Crystal; Case; Functional; Distance of the sulfur atom from its nominal lattice position [Å]
α-gallium(III) oxide; S_O defect, electrically neutral; DFT-r2SCAN; 0.09